First-principles data

Y4NiCu3Si4 [#194] by r²SCAN, from the optical spectrum → Drude plasma energy ħω_p 2.82 eV
BaGa2I4 [#139] by r²SCAN+rVV10 → V/N 42.0 Å³ per atom
CaCo2PtO6 [C2/m] by r2SCAN → computed band gap 1.89 eV
NaY(O2)2 [#70] by an optimally tuned hybrid with spin-orbit coupling → computed band gap 6.27 eV